Within LAK on r2SCAN geometries, an In atom (bonded to 5 O; 3.77 Å from the defect) at an O vacancy holding one H (charge +1; as H on metal; the missing O was bonded to 1 In, 1 Ga and 1 Zn; nearest metals Ga at 1.6 Å, Zn at 2.1 Å, In at 2.5 Å, Zn at 3.0 Å and In at 3.6 Å) in InGaZnO4 (amorphous, low density, 5.24 g/cm³) (remark: such values missed their lab check, which had only other elements; a learned potential made the glass) is found to have a ¹¹⁵In quadrupole coupling C_Q (eQV_zz/h) of 195 MHz.

Within HSE06 on r2SCAN geometries, an In atom (bonded to 6 O; 3.34 Å from the defect) at an O vacancy holding one H (charge -1; as H on metal; the missing O was bonded to 3 In; nearest metals In at 2.1 Å, In at 2.2 Å, In at 2.3 Å, In at 2.6 Å and In at 3.6 Å) in non-crystalline In–Ga–Zn oxide with [In]:[Ga]:[Zn] = 10:1:1 (remark: such values missed their lab check, which had only other elements; a learned potential made the glass; it may ionize in a larger cell; metals trap two of the electrons, and in HSE06 such forms are almost never as stable as charge +1; the sign means little, as η is near 1) is found to have a ¹¹⁵In quadrupole coupling C_Q (eQV_zz/h) of -129 MHz.

Within r2SCAN, an In atom (bonded to 6 O; 3.96 Å from the defect) at an O vacancy holding one H (charge -1; as H on metal; the missing O was bonded to 2 In and 1 Ga; nearest metals In at 1.9 Å, Ga at 2.1 Å, In at 2.3 Å, Zn at 2.7 Å and Zn at 3.2 Å) in amorphous In-Ga-Zn oxide (In:Ga:Zn = 2:1:1) (remark: such values missed their lab check, which had only other elements; a learned potential made the glass; it may ionize in a larger cell; metals trap two of the electrons, and in HSE06 such forms are almost never as stable as charge +1) is found to have a ¹¹⁵In quadrupole coupling C_Q (eQV_zz/h) of -190 MHz and an EFG asymmetry parameter η of 0.34.

An In atom (bonded to 5 O; to 6 O without the defect; 3.30 Å from the defect) at an O vacancy (charge 0; the missing O was bonded to 2 In and 1 Ga; nearest metals Ga at 1.5 Å, In at 1.8 Å, Zn at 3.2 Å, In at 3.3 Å and Zn at 3.4 Å) in non-crystalline In–Ga–Zn oxide with [In]:[Ga]:[Zn] = 5:1:6 was studied in HSE06 on r2SCAN geometries (remark: such values missed their lab check, which had only other elements; a learned potential made the glass; includes a lasting rearrangement of the glass), where its ¹¹⁵In quadrupole coupling C_Q (eQV_zz/h) equals -309 MHz.